Calculated properties

HSE06 gives Si on C's site next to vanadium (V, which isn't a vacancy) on Si's site in 4H-SiC (P63mc) (4H polytype, charge +2, spin 1/2, on the hexagonal site of C and the hexagonal site of Si, about Cs symmetry, nucleus: Si with 3 C at 1.77 to 1.92 Å and 1 V at 2.17 Å, 2.17 Å from the atom with the most spin, mean of 3 alike) (remark: the isotropic part lacks core polarization) an isotropic hyperfine interaction with the ²⁹Si nucleus of 43.8 MHz and an anisotropic ²⁹Si hyperfine constant b (A∥ = a + 2b) of 4.22 MHz.